First-principles data

HISS gives Si_C near the interface of 4H-SiC(112̄0) capped with nitrided SiO₂ (5.3 Å inside the 4H-SiC as measured from interface 2, site with 4 bonds to Si) (remark: one site in one model; the same calculation in HSE06 missed its lab check) a transition level above valence band of 4H-SiC (+1/0) of 0.40 eV.